* Si(100)-(2×1):H with one H per dimer atom, reaction Si-H* + MoCp2H2 → Si-MoH2(C5H5)* + CpH (MoCp2H2 = bis(cyclopentadienyl)dihydridomolybdenum), 1.18 nm² supercell: HSE06-D3(BJ)//r2SCAN+rVV10 (remark: r2SCAN+rVV10 missed its lab check on barriers; a higher saddle may lie on the way; a lower path may exist) activation energy from the adsorbed state 1.46 eV, saddle-point energy relative to the isolated reactants 0.82 eV
* α-cristobalite SiO2(101) with 4.9 Si-H per nm², etch step (*O)3SiH + H2O(g) → (*O)3Si(OH) + H2(g) (H2O replacing H), 1.63 nm² surface cell: r2SCAN+rVV10 (remark: this method missed its lab check on barriers) activation barrier relative to the adsorbed reactants 1.60 eV, ΔETS vs. isolated reactants 1.31 eV, reverse barrier height measured from the adsorbed product state 2.45 eV, overall reaction barrier, taken as the greatest climb from any state to a later one on the energy profile including desorption 1.60 eV
* H-covered Si(001)-2×1, reaction PH3(g) + H* → PH2* + H2(g) (exchange with a surface group; the two bonds swap partners) at a surface Ge atom next to Si, 2.36 nm² cell: ωB97M-V//r2SCAN+rVV10 with a CCSD(T) cluster correction (remark: not checked against measurements) activation barrier relative to the adsorbed state 2.57 eV, energy of the transition state above the separated reactants 2.29 eV, activation energy of the reverse reaction starting from the adsorbed products 2.61 eV, energetic span of the reaction path, desorption included (largest rise from any state to a later one) 2.57 eV
* amorphous Si3N4 with 4.3 NH2 and 4.3 NH per nm², reaction HCOOH → O2CH* + H* (by O-H scission, opening one of the surface's Si-N bonds), 1.16 nm² cell: rev-vdW-DF2//r2SCAN+rVV10 (remark: r2SCAN+rVV10 missed its lab check on barriers; its edge-sharing tetrahedra may be unusually reactive; one patch of a glass that a learned potential made; the saddle may be that of another motion; the slab has a lower form) activation energy from the adsorbed state 0.36 eV, saddle-point energy relative to the isolated reactants -0.58 eV, maximum barrier from a local minimum on the reaction path 0.43 eV